Simulation summary

According to r²SCAN with HSE06 band edges, Ge on Ca's site in CaGeO3 (space group I41/a) (site 8c at 0 0 0) has a no. of unpaired e⁻ (charge +2) of 0.00, a no. of unpaired e⁻ (charge +1) of 1 and a no. of unpaired e⁻ (charge 0) of 0.00.
According to r²SCAN, Mo2 O8 Zr1(1 1 0) (space group Pmn21) (top layer O, then O, O and Mo) has a surface energy σ of 0.56 J m-2.
At the r²SCAN level, an electron trapped by its own lattice distortion in monazite-type SrSeO4 shows an energy gain of the trapped state over the delocalized state of 1.30 eV, an Ec − Et of 3.69 eV and an energy cost of the lattice distortion of 2.39 eV.
At the r²SCAN with HSE06 band edges level, As on the S site in As1 Na3 S3 (space group P213) shows a triple donor level (2+/3+) above Ev of 0.05 eV, a triple donor level (2+/3+) below Ec of 3.38 eV, a double donor level (+/2+) above Ev of 0.46 eV, a double donor level (+/2+) below Ec of 2.98 eV, a donor level (0/+) above Ev of 1.32 eV and a donor level (0/+) below Ec of 2.12 eV.